DFT results

Formula & Symmetry & System & Theory & Remark & Log10 of the solubility in O atoms per host atom (100 °C) & Log10 of the solubility in O atoms per host atom (400 °C) & Log10 of the solubility in O atoms per host atom (800 °C) \\
\hline
Ta5N6 & P63/mcm & interstitial O, under 1 bar of O2, if no compound forms & PBEsol on rescaled r2SCAN geometries & not checked against measurements; the real crystal is probably full of vacancies, unlike this ideal one & -17.9 & -12.2 & -9.6 \\
TaB$_2$ & P6/mmm & O interstitial, p(H$_2$O) = p(H$_2$) = 1 bar, assuming no compound formation & DFT (r2SCAN) & not checked against measurements; the real crystal is probably full of vacancies, unlike this ideal one & -54.0 & -30.9 & -20.1 \\
Ti3SiC2 & P63/mmc & interstitial O, O takes a site of C and pushes that atom out, under 1 bar of O2, if no compound forms & DFT (r2SCAN) & not checked against measurements; the lowest interstitial has a host atom off its site, which may take a high barrier to reach; beyond the dilute limit, so only a formal value & 32.2 & 15.8 & 8.3 \\